rVV10 gives triclinic C16H10CdN4O2 (P-1, no. 2) (remark: without LO-TO splitting) a highest-frequency Γ mode without LO–TO splitting of 3121 cm^-1.

r2SCAN gives tetragonal PtHfO4 (I4_1md, no. 109) an average volume per atom of 11.8 Å³/atom.

r2SCAN+D3(BJ) predicts that trigonal InYI (P-3m1, no. 164) has a density ρ of 5.572 g cm⁻³, a ⟨dNN⟩ of 3.004 angstrom, a lattice parameter a of 4.461 angstrom, a cell length c of 11.43 angstrom and an In-site bond length averaged over the 3 nearest neighbours of 2.765 angstrom.

r2SCAN predicts that NiAs-type scandium monotelluride (P6_3/mmc, no. 194) has a lattice parameter a of 4.142 angstrom, a cell length c of 6.930 angstrom, a density ρ of 5.565 g cm⁻³, a ⟨dNN⟩ of 2.953 angstrom, a minimum first-shell distance around Sc of 2.953 angstrom and a d_max from Sc to its first coordination shell of 2.953 angstrom. As measured, it has a = 4.12, c = 6.748 Å (NiAs type, 298 K) and a density of 5.65 g/cm³ (hexagonal, 298 K).

LDA predicts that wurtzite beryllium telluride has a computed minimum direct energy gap of 2.771 eV. Experimentally, BeTe (zinc blende, F-43m) has a smallest direct gap of 4.1 eV (300 K, optical reflection).

PET-MAD-S 1.6 (machine-learned potential) gives monoclinic tungsten diarsenide (WAs2) (C2/m, no. 12) (+2.4% biaxial strain in the (100) plane) a strain energy of 14.16 meV atom⁻¹ and an average in-plane stress (tensile positive) of 5.530 GPa.

rVV10 predicts that monoclinic Au2ClF3 (C2, no. 5) has a heat of formation of -0.79 eV per atom.

EAM (force field) predicts that trigonal Ni3PtCo2 (P3m1, no. 156) (-3.6% biaxial strain in the (0001) plane, other dimensions held) has a strain energy of 44.84 meV atom⁻¹ and an average in-plane stress (tensile positive) of -18.93 GPa.

RPA@r2SCAN gives SrCl2 (P63/mmc) a heat of formation of -2.69 eV per atom. In the lab, SrCl2 (Fm-3m) shows a formation enthalpy of -828.4 kJ/mol (298 K).

SCC-DFTB+LJ (tight binding) predicts that C30H12S4 (P-1) (remark: doubtful) has a hole conductivity effective mass (directional harmonic mean) of 7.668 m_0.

rev-vdW-DF2 predicts that tetragonal Nb5Te2 (I4/mmm, no. 139) has a density of states within about 0.2 eV of the Fermi energy of 0.873 states/eV per atom.

PET-OMat-S (machine-learned potential) predicts that trigonal NiBe2BaB2O6F2 (P-3, no. 147) has a G_VRH of 69.10 GPa, a Hill-averaged Young's modulus of 169.8 GPa, an elastic stiffness c11 of 294.4 GPa, an elastic stiffness c12 of 86.41 GPa, an elastic stiffness c13 of 41.52 GPa and an elastic stiffness c33 of 118.2 GPa.

PBEsol gives orthorhombic SnBrCl (Cmmm, no. 65) an average volume per atom of 33.1 Å³/atom.

SCAN gives PdPtGe (P63mc) (+1.2% biaxial strain in the (0001) plane) a density of states within about 0.2 eV of the Fermi energy of 0.346 states/eV per atom.

PET-OMat-S (machine-learned potential) gives Rh7Cd (Fm-3m) a G_VRH of 110.2 GPa, a Hill-averaged Young's modulus of 281.2 GPa, an elastic stiffness c11 of 308.2 GPa, an elastic stiffness c12 of 160.0 GPa, an elastic stiffness c44 of 143.8 GPa and a polycrystalline Poisson's ratio ν (Hill average) of 0.276.

RS-DDH gives orthorhombic SnPbS2 (Amm2, no. 38) (+1% biaxial strain in the (001) plane) a computed band gap of 1.10 eV. In experiments on unstrained SnPbS2 (Pnma), the optical gap is 1.05 eV.